{"compound": "r-boron nitride", "space_group": "R3m, no. 160", "system": "ultrathin sheet, 3-layer", "method": "rev-vdW-DF2", "cleaving energy [J m-2]": 0.39}
{"compound": "BiSbSe2Te", "space_group": "R3m, no. 160", "system": "ultrathin sheet, 3-layer", "method": "MACE-MPA-0+D3(BJ) (machine-learned potential)", "cleaving energy [J m-2]": 0.40}